Calculations on CuAgAl intermetallic (C2/m) with r2SCAN meta-GGA yield a nearest-neighbour bond length d(Cu–Al) of 2.51 Å and a nearest-neighbour bond length d(Cu–Ag) of 2.67 Å.
Calculations on Ca₅Au₃ intermetallic (I4/mcm) with r2SCAN meta-GGA yield a shortest Au–Au distance of 2.84 Å and a nearest-neighbour bond length d(Ca–Au) of 3.05 Å.
With r2SCAN+U, we obtain for K₅Pu₃O₁₂ (potassium plutonium oxide) (P6̄2m) a nearest-neighbour bond length d(Pu–O) of 1.85 Å and a nearest-neighbour bond length d(K–O) of 2.70 Å.
With r2SCAN meta-GGA, we obtain for Zr₂Nb intermetallic (P4/nmm) a shortest Nb–Nb distance of 2.78 Å, a nearest-neighbour bond length d(Zr–Nb) of 3.01 Å and a shortest Zr–Zr distance of 3.17 Å.
Calculations on Na₂WF₇ (sodium tungsten fluoride) (C2/c) with r2SCAN+U yield a nearest-neighbour bond length d(W–F) of 1.94 Å and a nearest-neighbour bond length d(Na–F) of 2.31 Å.
Calculations on PuAg₃Br₂F₆ (C2/m) with r2SCAN+U yield a nearest-neighbour bond length d(Pu–F) of 2.07 Å, a nearest-neighbour bond length d(Ag–F) of 2.52 Å and a nearest-neighbour bond length d(Ag–Br) of 2.57 Å.
With r2SCAN meta-GGA, we obtain for La3Ni4Sn2 (C2/m) a shortest Ni–Ni distance of 2.48 Å, a nearest-neighbour bond length d(Ni–Sn) of 2.57 Å and a nearest-neighbour bond length d(La–Ni) of 2.75 Å.
Calculations on NiHfCl₆ (nickel hafnium chloride) (P3̄1c) with r2SCAN+U+rVV10 yield a nearest-neighbour bond length d(Ni–Cl) of 2.42 Å and a nearest-neighbour bond length d(Hf–Cl) of 2.45 Å.
Calculations on C2H8INS (P21/c) with r2SCAN+rVV10 yield a nearest-neighbour bond length d(H–N) of 1.03 Å, a nearest-neighbour bond length d(C–H) of 1.09 Å, a nearest-neighbour bond length d(H–S) of 1.36 Å and a nearest-neighbour bond length d(H–I) of 2.52 Å.
With r2SCAN meta-GGA, we obtain for CaCuGe₃ (calcium copper germanide) (I4mm) a nearest-neighbour bond length d(Cu–Ge) of 2.37 Å and a nearest-neighbour bond length d(Ca–Ge) of 3.25 Å.
Calculations on Sr₂InBi₄ intermetallic (P4̄m2) with r2SCAN+rVV10 yield a nearest-neighbour bond length d(In–Bi) of 2.93 Å, a shortest Bi–Bi distance of 3.21 Å and a nearest-neighbour bond length d(Sr–Bi) of 3.43 Å.
With r2SCAN meta-GGA, we obtain for Y₇Au₂Se₂ (yttrium gold selenide) (Imm2) a nearest-neighbour bond length d(Y–Au) of 2.91 Å and a nearest-neighbour bond length d(Y–Se) of 2.97 Å.
With r2SCAN meta-GGA, we obtain for ScReGe2 (Pbam) a nearest-neighbour bond length d(Re–Ge) of 2.49 Å, a shortest Ge–Ge distance of 2.52 Å and a nearest-neighbour bond length d(Sc–Ge) of 2.74 Å.
Calculations on PtAg3 (Pm-3m) with r2SCAN meta-GGA yield a nearest-neighbour bond length d(Pt–Ag) of 2.86 Å.
With r2SCAN meta-GGA, we obtain for Sr₂UN₃ (strontium uranium nitride) (Fddd) a nearest-neighbour bond length d(U–N) of 2.29 Å and a nearest-neighbour bond length d(Sr–N) of 2.57 Å.
Calculations on K₂Ca₃I₈ (potassium calcium iodide) (C2/m) with r2SCAN+rVV10 yield a nearest-neighbour bond length d(Ca–I) of 3.08 Å and a nearest-neighbour bond length d(K–I) of 3.46 Å.
Calculations on Ta₃VMo₈ intermetallic (Immm) with r2SCAN meta-GGA yield a shortest Mo–Mo distance of 2.68 Å, a nearest-neighbour bond length d(Ta–Mo) of 2.74 Å and a nearest-neighbour bond length d(V–Mo) of 2.74 Å.
Calculations on Ce3PdPt2InSn2 (Amm2) with r2SCAN meta-GGA yield a nearest-neighbour bond length d(Pd–Sn) of 2.79 Å, a nearest-neighbour bond length d(Pd–In) of 2.84 Å, a nearest-neighbour bond length d(Pt–In) of 2.91 Å and a nearest-neighbour bond length d(Ce–Pt) of 3.08 Å.
Calculations on Ca₃Y₃Ge₄ (calcium yttrium germanide) (Amm2) with r2SCAN meta-GGA yield a shortest Ge–Ge distance of 2.53 Å, a nearest-neighbour bond length d(Ca–Ge) of 3.02 Å and a nearest-neighbour bond length d(Y–Ge) of 3.08 Å.
With r2SCAN+U+rVV10, we obtain for Cs₂MgNiCl₆ (cesium magnesium nickel chloride) (P3̄m1) a nearest-neighbour bond length d(Ni–Cl) of 2.43 Å, a nearest-neighbour bond length d(Mg–Cl) of 2.48 Å and a nearest-neighbour bond length d(Cs–Cl) of 3.58 Å.
With r2SCAN meta-GGA, we obtain for Hf2NiSi2 (C2/m) a nearest-neighbour bond length d(Ni–Si) of 2.25 Å and a nearest-neighbour bond length d(Hf–Si) of 2.68 Å.
With r2SCAN+rVV10, we obtain for HfTiS₄ (hafnium titanium sulfide) (P2/m) a nearest-neighbour bond length d(Ti–S) of 2.44 Å and a nearest-neighbour bond length d(Hf–S) of 2.52 Å.
Calculations on Ce4Ge5Si2 (P2/m) with r2SCAN meta-GGA yield a shortest Si–Si distance of 2.36 Å, a nearest-neighbour bond length d(Ge–Si) of 2.47 Å, a shortest Ge–Ge distance of 2.60 Å and a nearest-neighbour bond length d(Ce–Ge) of 3.06 Å.
With r2SCAN meta-GGA, we obtain for Y₂Ni₃PtAs₄ (yttrium nickel platinum arsenide) (P4̄m2) a nearest-neighbour bond length d(Ni–As) of 2.30 Å, a nearest-neighbour bond length d(Pt–As) of 2.49 Å and a nearest-neighbour bond length d(Y–As) of 3.12 Å.